crystal	space group	system	functional	result
AgCuS	Cmcm	carriers: electrons	a calculation of masses (PBEsol's bands fitted to HSE06's, with spin-orbit coupling)	smallest HSE06 direct gap between the first and second conduction bands near the band edge 1.04 eV
ZrCl₂	P6₃/mmc	carriers: electrons	a calculation of masses (PBEsol's bands fitted to HSE06's, without spin-orbit coupling)	smallest HSE06 direct gap between the first and second conduction bands near the band edge 0.37 eV; limited electron density-of-states effective mass (HSE06) 2.17 m₀